Within r2SCAN with semicore states, an In atom (bonded to 6 O at 2.11 to 2.51 Å) in amorphous indium-zinc oxide (2:1 In:Zn) (defect-free, quenched sample 7) (remark: such values missed their lab check, which had only other elements; a learned potential made the glass; the sign means little, as η is near 1) is found to have a quadrupole coupling C_Q of ¹¹⁵In of 173 MHz. Within r2SCAN with semicore states, an In atom (bonded to 6 O at 2.08 to 2.41 Å) in amorphous In-Zn oxide (In:Zn = 5:1) (defect-free, quenched sample 4) (remark: such values missed their lab check, which had only other elements; a learned potential made the glass; the sign means little, as η is near 1) is found to have a quadrupole coupling C_Q of ¹¹⁵In of 230 MHz. An In atom (bonded to 6 O at 2.14 to 2.31 Å) (the lower in coupling of 2 such) in a-In–Ga–Zn–O with cation ratio In:Ga:Zn = 10:1:1 (defect-free, quenched sample 7) was studied in r2SCAN with semicore states (remark: such values missed their lab check, which had only other elements; a learned potential made the glass), where its quadrupole coupling C_Q of ¹¹⁵In equals 177 MHz. An In atom (bonded to 6 O at 2.07 to 2.37 Å) in In2O3 (amorphous) (defect-free, quenched sample 6) was studied in r2SCAN with semicore states (remark: such values missed their lab check, which had only other elements; a learned potential made the glass), where its quadrupole coupling C_Q of ¹¹⁵In equals -137 MHz. Within HSE06 on r2SCAN geometries, an In atom (bonded to 5 O; 3.46 Å from the defect) at an O vacancy holding two H (charge 0; as two H on metals; the missing O was bonded to 1 In and 3 Zn; nearest metals Zn at 1.8 Å, In at 1.9 Å, Zn at 2.0 Å, Zn at 3.2 Å and Zn at 3.2 Å) in low-density non-crystalline InGaZnO4 (mass density 4.75 g/cm³) (remark: such values missed their lab check, which had only other elements; a learned potential made the glass; includes a lasting rearrangement of the glass) is found to have a quadrupole coupling C_Q of ¹¹⁵In of 254 MHz. Within HSE06 on r2SCAN geometries, an In atom (bonded to 4 O and 1 H; to 5 O without the defect; 1.84 Å from the defect) at an O vacancy holding one H (charge +1; as H on metal; the missing O was bonded to 2 In and 1 Ga; nearest metals In at 1.9 Å, Ga at 2.0 Å, In at 2.5 Å, In at 3.4 Å and In at 3.4 Å) in amorphous In-Ga oxide (In:Ga = 2:1) (remark: such values missed their lab check, which had only other elements; a learned potential made the glass) is found to have a quadrupole coupling C_Q of ¹¹⁵In of -293 MHz. An In atom (bonded to 5 O; 3.44 Å from the defect) at interstitial H (charge +1; as a hydroxyl; nearest metals In at 2.5 Å, In at 2.7 Å, In at 2.9 Å, In at 3.2 Å and In at 3.3 Å) in amorphous indium-gallium oxide (3:1 In:Ga) was studied in HSE06 on r2SCAN geometries (remark: such values missed their lab check, which had only other elements; a learned potential made the glass), where its quadrupole coupling C_Q of ¹¹⁵In equals 209 MHz. An In atom (bonded to 6 O at 2.12 to 2.23 Å) in amorphous In-Ga-Zn oxide (In:Ga:Zn = 3:2:1) (defect-free, quenched sample 4) was studied in r2SCAN with semicore states (remark: such values missed their lab check, which had only other elements; a learned potential made the glass), where its quadrupole coupling C_Q of ¹¹⁵In equals 165 MHz. Within r2SCAN meta-GGA, an In atom (bonded to 5 O; 3.77 Å from the defect) at an O vacancy holding one H (charge -1; as H on metal; the missing O was bonded to 1 In, 1 Ga and 1 Zn; nearest metals Zn at 1.5 Å, In at 2.1 Å, Ga at 2.5 Å, Zn at 3.3 Å and Zn at 3.4 Å) in a-In–Ga–Zn–O with cation ratio In:Ga:Zn = 5:1:3 (remark: such values missed their lab check, which had only other elements; a learned potential made the glass; it may ionize in a larger cell; metals trap two of the electrons, and in HSE06 such forms are almost never as stable as charge +1; the sign means little, as η is near 1) is found to have a quadrupole coupling C_Q of ¹¹⁵In of 334 MHz and a field-gradient asymmetry η of 0.92. An In atom (bonded to 4 O at 2.01 to 2.08 Å) in amorphous indium-zinc oxide (1:2 In:Zn) (defect-free, quenched sample 5) was studied in r2SCAN with semicore states (remark: such values missed their lab check, which had only other elements; a learned potential made the glass), where its quadrupole coupling C_Q of ¹¹⁵In equals 170 MHz. Within r2SCAN with semicore states, an In atom (bonded to 6 O at 2.13 to 2.35 Å) (the lower in coupling of 2 such) in a-In–Ga–Zn–O with cation ratio In:Ga:Zn = 4:1:1 (defect-free, quenched sample 5) (remark: such values missed their lab check, which had only other elements; a learned potential made the glass; the sign means little, as η is near 1) is found to have a quadrupole coupling C_Q of ¹¹⁵In of -212 MHz. Within HSE06 on r2SCAN geometries, an In atom (bonded to 6 O; 3.69 Å from the defect) at interstitial H (charge -1; as a hydroxyl; nearest metals In at 2.4 Å, In at 2.7 Å, In at 2.7 Å, In at 3.0 Å and Ga at 3.2 Å) in a-In–Ga–Zn–O with cation ratio In:Ga:Zn = 3:1:1 (remark: such values missed their lab check, which had only other elements; a learned potential made the glass; the structure isn't a minimum in HSE06; it may ionize in a larger cell; metals trap two of the electrons, and in HSE06 such forms are almost never as stable as charge +1) is found to have a quadrupole coupling C_Q of ¹¹⁵In of 291 MHz.